wurtzite zinc monoxide, substitutional phosphorus on the oxygen site (P_O), charge 0, spin 1/2, about C1 symmetry, nucleus: Zn with 3 O at 1.95 to 1.98 Å and 1 P at 2.29 Å, 2.29 Å from the atom with the most spin
functional: r2SCAN on HSE06 geometries
remark: the isotropic part lacks core polarization
isotropic ⁶⁷Zn hyperfine coupling a: 0.95 MHz
axial ⁶⁷Zn hyperfine coupling b (A∥ = a + 2b): 5.44 MHz